Computed values

With PET-OMat-S (machine-learned potential), we obtain for NiAgIn2 (Imm2) a K0 of 70 GPa.
With DFT-HSE06, we obtain for Cd at the Ag position in AgInSn2 (P4/mmm, tetragonal) (substituted fraction x = 1/9) (remark: doubtful) an average DOS within approximately ±0.4 eV of the Fermi level of 0.350 states/eV per atom.